crystal; system; method; remark; log₁₀[r(1 Torr, 25 °C)/s⁻¹] for reaction from the gas phase (r per free site); log₁₀[r(1 Torr, 250 °C)/s⁻¹] for reaction from the gas phase (r per free site); log₁₀[r(1 Torr, 600 °C)/s⁻¹] for reaction from the gas phase (r per free site); base-10 logarithm of the first-order rate constant in s⁻¹ for reaction of the adsorbed reactant at 25 °C; base-10 logarithm of the first-order rate constant in s⁻¹ for reaction of the adsorbed reactant at 250 °C; base-10 logarithm of the first-order rate constant in s⁻¹ for reaction of the adsorbed reactant at 600 °C
(101)-oriented α-cristobalite SiO₂ with 4.9 single surface silanol groups per square nanometer; "etch step (*O)2TiF2 + H2O(g) → (*O)TiF2(OH) + *OH (H2O breaking the Ti-O back bond; once the site has reacted with 1 HF; Ti in place of the reacting Si atom; the site also has a dative bond to *OH), cell area 1.63 nm²"; transition-state theory on rev-vdW-DF2//r2SCAN+rVV10; r2SCAN+rVV10 missed its lab check on barriers; -4.0; -1.6; -0.2; -2.4; 3.9; 7.2